SG4 gives Cr3FeCo4 (space group Fmm2) a calculated band gap of 0.00 eV.
DFT-r2SCAN predicts that SnZnPb3S5 (space group R3m) has a formation energy of -0.57 eV/atom.
evGW0@r2SCAN gives SnPb3SeTe2S (space group Pmm2) (biaxially strained by -0.8% in the (001) plane) (remark: doubtful: the cells may differ in a second way, such as a distortion that only some of them made, so their differences needn't come from the stated change) a calculated band gap of 0.31 eV.
DFT-HSE06 gives Ba2CN2Cl2 (space group C2/m) a mean electron effective mass of 0.47 m_e.